[r²SCAN+rVV10] clean W(110) slab, etch step CH3F(g) → CH3 (on 3 W) + F (on 1 W) (CH3F breaking its C-F bond), 1.13 nm² cell: Bader charge of the reacting W atom at the transition state = 0.36 e, Bader charge of the reacting C atom at the transition state = 0.10 e, Bader charge of the reacting F atom at the transition state = -0.65 e